Computed values

Fe2CoPdNi2 [C2/m] was studied in EAM (force field), where its volume equals 11.9 Å³/atom.
Within MACE-MPA-0 (machine-learned potential), Co2 Fe1 Si2 [Pmma, no. 51] is found to have a volume of 11.8 Å³/atom.
Bi3 In1 Te4 [I4/mmm, no. 139] was studied in r2SCAN, where its volume equals 33.4 Å³/atom.
ThOsSi3 [I4mm] was studied in PBEsol, where its volume equals 17.6 Å³/atom.